DFT results

CsScS2O8 in P-3m1
functional: derived from HSE06 and from the Bethe-Salpeter equation (on r2SCAN's bands)
Eg,dir,min(HSE06) − Eb(S1 exciton): 4.64 eV

NaRbSiO3 in P21
functional: derived from HSE06 and from the Bethe-Salpeter equation (on r2SCAN's bands)
Eg,dir,min(HSE06) − Eb(S1 exciton): 4.97 eV